Compound & Method & Remark & Valence offset (film less substrate) [eV] & Conduction offset (film less substrate) [eV] \\
\hline
Ta$_{2}$O$_{5}$(100) covered by SnO$_{2}$(101) & r2SCAN+rVV10 with HSE06 band edges & - & -0.0716 & -1.91 \\
Sc$_{2}$Te$_{3}$(001) covered by CaSe(100) & r2SCAN+rVV10 with HSE06 band edges & - & -1.44 & 1.08 \\
Sr$_{3}$BiN(110) covered by MgO(100) & r2SCAN+rVV10 with HSE06 band edges & - & -4.50 & 1.47 \\
Sr$_{3}$GeO(100) covered by SiO$_{2}$(100) (I$\bar{4}$2d) & r2SCAN+rVV10 with HSE06 band edges & - & -6.60 & 0.570 \\
NdBO$_{3}$(100) covered by SrCO$_{3}$(100), coincidence cell 2 & r2SCAN+rVV10 with HSE06 band edges & 4f levels left out & -0.244 & -0.264 \\
Pbcm CaNb2O4(100) on Pm-3m BaSnO3(110), fit 2 & r2SCAN+rVV10 with HSE06 band edges & - & 3.22 & 2.73 \\
Bi$_{2}$Se$_{3}$(0001) covered by CaSe(100) & r2SCAN+rVV10 with HSE06 band edges & - & 0.572 & 3.20 \\
Ba$_{2}$NF(0001) covered by SrF$_{2}$(111) & r2SCAN+rVV10 with HSE06 band edges & - & -6.36 & 0.869 \\